First-principles data

Ta2V2CN3 (P3m1), constrained to the Ta2Nb2CN3 lattice | SCAN | electronic DOS in a window of about ±0.2 eV centered on the Fermi energy: 0.422 states/eV per atom
VPtSe4 (P-3m1) | rev-vdW-DF2 | electronic DOS in a window of about ±0.2 eV centered on the Fermi energy: 0.451 states/eV per atom | spin polarisation near the Fermi level: 75.70 % | maximum local spin moment: 1.378 μ_B